Computed values

Within rev-vdW-DF2, the dissociation of adsorbed HCOOH into HCOO* and H* on Ru(0001) bearing 1.3 2,4-dimethylpentadienyl per nm² (1.59 nm² cell, dmpd: 2,4-dimethylpentadienyl) (remark: this method missed its lab check on clean surfaces' barriers; any barrier to entering the layer is left out) is found to have a transition-state energy relative to the gas-phase reactant of -0.64 eV.